Simulation summary

crystal & space group & theory & result \\
\hline
Mg3In2GeO8 & Cm & DFT (PBEsol) & crystallographic density D_x 5.085 g/cm^3; avg. NN distance r_NN 1.952 angstrom; unit cell dimension a 17.00 angstrom; lattice parameter b 3.333 angstrom; c-axis lattice parameter 5.837 angstrom; cell angle beta (conventional cell) 96.51 ° \\
TaCr3Si4 & R3 & DFT (PBEsol) & crystallographic density D_x 7.274 g/cm^3; avg. NN distance r_NN 2.343 angstrom; unit cell dimension a 6.566 angstrom; c-axis lattice parameter 8.240 angstrom; ⟨d⟩ from the Ta site to its 13 NNs 2.694 angstrom \\
TiTaRu2 & Fm-3m & DFT (PBE) & crystallographic density D_x 11.68 g/cm^3; avg. NN distance r_NN 2.710 angstrom; unit cell dimension a 6.258 angstrom; ⟨d⟩ from the Ta site to its 8 NNs 2.710 angstrom \\
InBP2 & P-4m2 & DFT (PBE) & crystallographic density D_x 4.301 g/cm^3; avg. NN distance r_NN 2.190 angstrom; unit cell dimension a 3.596 angstrom; c-axis lattice parameter 5.601 angstrom; ⟨d⟩ from the In site to its 4 NNs 2.507 angstrom \\